{"compound": "paramontroseite vanadium(IV) oxide", "system": "uniaxial [001] strain of +1%", "method": "HSE06", "largest spin moment on one atom [μB]": 0.816}
{"compound": "LiLa2FeO6", "space_group": "R-3, No. 148", "system": "uniaxial [0001] strain of +0.75%", "method": "mBJ", "remark": "not the ground state", "largest spin moment on one atom [μB]": 2.407}